## SnCl3Br [#31]
PBEsol+D3(BJ) results
computed minimum direct energy gap: 3.135 eV

## La2GeBr2 [#166], lattice parameters set to La2SnBr2 values
DFT (LDA) results
computed minimum direct energy gap: 0.622 eV

## InHgCsF6 [#149]
DFT-PBEsol results
computed minimum direct energy gap: 3.007 eV

## TiSn3S6Se2 [C2]
HSE03 results
computed minimum direct energy gap: 0.790 eV